DFT results

Na4CdO3 (Imm2)
functional: G0W0 from HSE06
lowest direct HSE06+G0W0 bandgap: 3.90 eV
difference between the lowest direct and fundamental band gaps (E_dir − Eg) from G₀W₀ on top of HSE06: 0.00 eV

TlAgF4 (P2_1/c)
functional: G0W0 from HSE06
lowest direct HSE06+G0W0 bandgap: 2.68 eV
difference between the lowest direct and fundamental band gaps (E_dir − Eg) from G₀W₀ on top of HSE06: 0.00 eV